## Al₂Cu (space group I4/mcm), randomly placed Mo atoms on Al sites, concentration 18% on the aluminum sublattice, 11.9 per 100 sites overall
PBEsol results
remark: a cell changed shape, which a film might not allow
root-mean-square displacement of atoms from their ideal lattice positions: 0.22 Å
maximum principal strain relative to the perfect crystal at equal volume, in any cell, ±2 percentage points: 3.3 %